1. CrNi₃ in No. 194, neutral chromium vacancy defect (Vac_Cr), 24-atom cell, Ni-rich: DFT (r2SCAN) formation energy E_f 1.89 eV
2. MnAl in I41/amd, (101) surface, 9.9 Å film: DFT (PBEsol) E_vac − EF 4.01 eV
3. RbLiWO₄(1 0 0) surface in No. 82, 8.6 Å film: DFT (PBEsol) valence band maximum below the vacuum level 7.03 eV
4. ordered CoTeCl₀.₅Br₀.₅ in No. 25: r²SCAN+rVV10 (remark: doubtful) near-Fermi-level density of states (DOS, window half-width ≈ 0.4 eV) 0.474 states/eV per atom